BAs (P-6m2), sheet, 2 layers / rev-vdW-DF2 / mean distance to the nearest neighbour 1.946 Å / height between the outermost atoms 3.796 Å / mean spacing of the layers 3.766 Å
face-centered cubic Co (110) surface, 16.2-Å-thick slab / DFT-PBE / mean distance to the nearest neighbour 2.442 Å / distance between the film's outermost nuclei 14.73 Å / shortest distance between two atoms 2.373 Å
Ni1 Sn2 Zn1 (10-10) surface (No. 164), 7.2-Å-thick slab / DFT-PBEsol / mean distance to the nearest neighbour 2.522 Å / distance between the film's outermost nuclei 5.650 Å / shortest distance between two atoms 2.492 Å
N2 Ta1 W1 (100) surface (No. 31), 4.6-Å-thick slab / DFT-PBEsol / mean distance to the nearest neighbour 1.955 Å / distance between the film's outermost nuclei 3.567 Å / shortest distance between two atoms 1.902 Å
zinc blende GaAs (110) surface (No. 216), 4.0-Å-thick slab / DFT-r2SCAN / mean distance to the nearest neighbour 2.390 Å / distance between the film's outermost nuclei 2.478 Å / shortest distance between two atoms 2.390 Å
B1 N1 (No. 187), freestanding sheet, 1 layer thick / rVV10 / mean distance to the nearest neighbour 1.455 Å / height between the outermost atoms 0.000 Å / lattice constant a 2.521 Å
Al1 Cu1 (11-20) surface (No. 166), 6.9-Å-thick slab / DFT-PBEsol / mean distance to the nearest neighbour 2.528 Å / distance between the film's outermost nuclei 5.602 Å / shortest distance between two atoms 2.457 Å
P1 Ta1 (11-20) surface (No. 187), 6.6-Å-thick slab / DFT-PBE / mean distance to the nearest neighbour 2.481 Å / distance between the film's outermost nuclei 5.374 Å / shortest distance between two atoms 2.454 Å
Cd3 S3 Se2 Zn2 (11-20) surface (No. 160), 4.0-Å-thick slab / DFT-r2SCAN / mean distance to the nearest neighbour 2.374 Å / distance between the film's outermost nuclei 2.793 Å / shortest distance between two atoms 2.246 Å
beta-MnO2 (P42/mnm), (100) surface, 11.1 Å film / DFT-PBE (remark: not the ground state) / mean distance to the nearest neighbour 1.864 Å / distance between the film's outermost nuclei 10.76 Å / shortest distance between two atoms 1.825 Å
As1 O1 Y1 Zn1 (100) surface (No. 129), 4.0-Å-thick slab / DFT-PBE / mean distance to the nearest neighbour 2.283 Å / distance between the film's outermost nuclei 2.802 Å / shortest distance between two atoms 2.122 Å
Ga2 In2 Se1 Te3, freestanding sheet / DFT-PBEsol / mean distance to the nearest neighbour 2.650 Å / height between the outermost atoms 5.351 Å / lattice constant a 4.096 Å / lattice constant b 7.076 Å / mean distance from Se to its 3 nearest neighbours 2.645 Å / mean distance from Te to its 3 nearest neighbours 2.720 Å
Fe1 Li1 P1 (100) surface (No. 129), 7.3-Å-thick slab / DFT-PBEsol (remark: doubtful) / mean distance to the nearest neighbour 2.308 Å / distance between the film's outermost nuclei 5.533 Å / shortest distance between two atoms 2.129 Å
Al6 La1 Y1 (11-20) surface (No. 187), 16.1-Å-thick slab / DFT-PBEsol / mean distance to the nearest neighbour 2.827 Å / distance between the film's outermost nuclei 15.48 Å / shortest distance between two atoms 2.706 Å
Li1 Pt1 (11-20) surface (No. 187), 4.1-Å-thick slab / DFT-PBE / mean distance to the nearest neighbour 2.654 Å / distance between the film's outermost nuclei 3.271 Å / shortest distance between two atoms 2.578 Å
As1 Ga1 In1 N1, slab model of the (11-20) surface, film thickness ~7 Å, plane indexed on the ordered lattice, Sb replacing the outermost As atoms / DFT-PBEsol / mean distance to the nearest neighbour 2.168 Å / height between the outermost atoms 7.354 Å / distance from a replaced site to the nearest atom of the rest of the film 2.745 Å
Ir1 O4 Ti1 (010) surface (No. 65), 9.8-Å-thick slab / DFT-PBE / mean distance to the nearest neighbour 1.940 Å / distance between the film's outermost nuclei 9.029 Å / shortest distance between two atoms 1.825 Å
Al1 As5 Ga4 (11-20) surface (No. 8), 8.1-Å-thick slab / DFT-r2SCAN / mean distance to the nearest neighbour 2.433 Å / distance between the film's outermost nuclei 6.526 Å / shortest distance between two atoms 2.420 Å
Au1 Pt1 (110) surface (No. 123), 7.9-Å-thick slab / DFT-PBEsol / mean distance to the nearest neighbour 2.771 Å / distance between the film's outermost nuclei 6.104 Å / shortest distance between two atoms 2.733 Å
Ag1 Au4 (001) surface (No. 71), 7.4-Å-thick slab / DFT-PBE / mean distance to the nearest neighbour 2.841 Å / distance between the film's outermost nuclei 5.655 Å / shortest distance between two atoms 2.828 Å
WCoSi (Pnma), (100) surface, 6.0 Å film / DFT-PBEsol / mean distance to the nearest neighbour 2.328 Å / distance between the film's outermost nuclei 5.866 Å / shortest distance between two atoms 2.267 Å
Hf1 O4 V1 (100) surface (No. 65), 13.1-Å-thick slab / DFT-PBEsol / mean distance to the nearest neighbour 1.890 Å / distance between the film's outermost nuclei 12.85 Å / shortest distance between two atoms 1.739 Å
CoCrSi2 (P21), (001) surface, 9.0 Å film / DFT-PBEsol / mean distance to the nearest neighbour 2.305 Å / distance between the film's outermost nuclei 7.851 Å / shortest distance between two atoms 2.238 Å
vacancy-ordered double perovskite Rb2SnBr6 (111) surface, 19.1-Å-thick slab / DFT-PBE / mean distance to the nearest neighbour 2.902 Å / distance between the film's outermost nuclei 15.79 Å / shortest distance between two atoms 2.637 Å